First-principles data

## V3Mn2Fe in P-3m1, No. 164, temperature: 300
Boltzmann equation in r2SCAN results
mean width of the phonons, as a share of their frequency, at 300 K by the Boltzmann equation in r2SCAN: 0.14 %
share of the lattice thermal conductivity that is tunnelling between modes at 300 K by the Boltzmann equation in r2SCAN: 0.27 %